Computed values

HSE06+D3(BJ) predicts that a neutral O interstitial in Ta3S2 (I4/mmm) (25-atom cell, from the pure elements) (remark: doubtful: it includes the strain energy of another functional's geometry) has an E_f of -1.60 eV. SevenNet-0 (machine-learned potential) gives a neutral Cu vacancy (next to 8 Al and 3 Pt) in PtNiCu2Al6 (P3m1) (30-atom cell, from the pure elements) an E_f of 0.49 eV. LDA predicts that a neutral interstitial H atom in MgCd3Zn2O6 (Cm, #8) (24-atom cell, μi = μi(pure element)) (remark: doubtful: it includes the strain energy of another functional's geometry) has an E_f of -0.27 eV. MACE-MPA-0 (machine-learned potential) gives a neutral Fe-on-Ir antisite in Fe7Ir (I4/mmm) (32-atom cell, Fe-rich) an E_f of -0.03 eV. PBEsol gives a neutral Co vacancy in AgCo2GaF8 (Cmmm, #65) (24-atom cell, μi = μi(pure element)) (remark: not the ground state) an E_f of 0.57 eV. PBEsol gives a neutral interstitial C atom in Mg6Ir (Cmcm, #63) (supercell size: 42 atoms, chemical potential limit: Ir-rich) an E_f of 1.31 eV. HSE06 predicts that a neutral Se vacancy in Fr2ZnSe2 (Ibam, #72) (30-atom cell, μi = μi(pure element)) (remark: doubtful: it includes the strain energy of another functional's geometry) has an E_f of 3.64 eV. HSE06 gives a neutral O vacancy (site 1 of 3) in ZnCrPO5 (P-1, #2) (32-atom cell, μi = μi(pure element)) (remark: doubtful: it includes the strain energy of another functional's geometry) an E_f of 4.48 eV.